Computed values

Q: What does PBEsol give for tetragonal TiV2CN2 (I4mm)?
A: The density of states within about 0.2 eV of the Fermi level is 0.553 states/eV per atom, the shear modulus (Hill average) is 195.4 GPa, the Young's modulus (Hill average) is 484.9 GPa, the elastic constant C11 is 594.0 GPa, the elastic constant C12 is 257.5 GPa and the elastic constant C13 is 136.8 GPa.

Task: estimate the HISS result for monoclinic HfMnAu4 (C2/m).
Answer: density of states within about 0.2 eV of the Fermi level 0.252 states/eV per atom, spin polarisation near the Fermi level 15.75 % and largest spin moment on one atom 4.618 μB

Task: estimate the LDA result for WC-type hafnium monosulfide.
Answer: density of states within about 0.2 eV of the Fermi level 0.070 states/eV per atom

Q: What does PBEsol+SOC give for YZrLi2 (Fm-3m)?
A: The density of states within about 0.2 eV of the Fermi level is 1.395 states/eV per atom.

Q: What does PBEsol+SOC give for cubic Pt7Ga (Fm-3m) (remark: doubtful)?
A: The density of states within about 0.2 eV of the Fermi level is 1.108 states/eV per atom.

Task: estimate the r2SCAN result for tetragonal TiRhCu2 (P4/mmm).
Answer: density of states within about 0.2 eV of the Fermi level 0.951 states/eV per atom, mean Fermi velocity 2.321 10⁵ m/s, Drude plasma energy (mean over directions) 3.596 eV, Drude plasma energy (in the basal plane) 3.881 eV, Drude plasma energy (along c) 2.946 eV and resistivity times mean free path, ρλ (mean over directions) 10.76 10⁻¹⁶ Ω m²

Q: What does WC give for Ca2ScRuO6 (Fm-3m) (remark: not the ground state)?
A: The density of states within about 0.2 eV of the Fermi level is 0.349 states/eV per atom, the spin polarisation near the Fermi level is 19.86 % and the largest spin moment on one atom is 1.337 μB.

Task: estimate the PBEsol result for monoclinic Sr2N2F (C2/c).
Answer: density of states within about 0.2 eV of the Fermi level 0.323 states/eV per atom, shear modulus (Hill average) 27.78 GPa, Young's modulus (Hill average) 71.56 GPa, Poisson's ratio (Hill average) 0.288, longitudinal speed of sound in a polycrystal 4.692 km/s and transverse speed of sound in a polycrystal 2.561 km/s